Computed values

GGA-PBEsol gives monoclinic MnSbS2Br (010) (C2/m, monoclinic) (thickness t = 3.8 Å) a surface formation energy of 0.3 J/m2.
GGA-PBE gives the (110) surface plane of cubic indium nitride (InN) (F-43m, cubic) (thickness t = 7.1 Å) an IP of 5.3 eV.